* tetragonal AgGeSb2 (No. 122): r2SCAN+rVV10 net moment 0.00 μB per atom
* monoclinic LiSi2N3 (No. 9): r2SCAN net moment 0.00 μB per atom
* monoclinic ScMo(BO3)2 (No. 15): BEEF-vdW net moment 0.00 μB per atom
* tetragonal Zn3MnFe8S16 (No. 114): r2SCAN net moment 0.18 μB per atom
* BaTaAg (Cmmm): r2SCAN net moment 0.00 μB per atom
* monoclinic YScMnNiIr (No. 13): r2SCAN net moment 0.00 μB per atom
* tetragonal Fe4Ni3PtSi16 (No. 115): r2SCAN net moment 0.00 μB per atom
* monoclinic NbWMn6 (No. 8): r2SCAN (remark: the magnetic order is undecided) net moment 0.07 μB per atom
* monoclinic Cu3Cr2F17 (No. 12): r2SCAN+rVV10 net moment 0.00 μB per atom
* monoclinic ordered GeSe0.5S0.5 (No. 6): rev-vdW-DF2 net moment 0.00 μB per atom
* monoclinic Fe2PdS4 (No. 12): r2SCAN+rVV10 net moment 0.00 μB per atom
* MgZn3Se4 (P-43m): r2SCAN net moment 0.00 μB per atom
* cubic TiFe (No. 221): r2SCAN net moment 0.00 μB per atom
* orthorhombic Nb4P3N (No. 25): r2SCAN+rVV10 net moment 0.00 μB per atom
* NiAs-type cobalt(II) selenide: r2SCAN+rVV10 (remark: the magnetic order is undecided) net moment 0.69 μB per atom
* rhombohedral BiSbF (No. 166): r2SCAN+rVV10 net moment 0.00 μB per atom
* trigonal CaTiO (No. 164): r2SCAN net moment 0.00 μB per atom
* orthorhombic RuWO4 (No. 30): r2SCAN net moment 0.00 μB per atom
* orthorhombic BiCo2GaO5 (No. 29): HSE06+D3 net moment 0.00 μB per atom
* orthorhombic (AsF3)(BF3) (No. 19): r2SCAN+rVV10 net moment 0.00 μB per atom
* rhombohedral CaZnSiP2Te (No. 160): r2SCAN net moment 0.00 μB per atom
* Zn2SnO4 (C2/m): r2SCAN+rVV10 net moment 0.00 μB per atom
* monoclinic palladium aluminate (PdAl2O4) (No. 10): r2SCAN net moment 0.00 μB per atom
* Na2Li4Mg2O5 (P42/mnm): r2SCAN+U net moment 0.00 μB per atom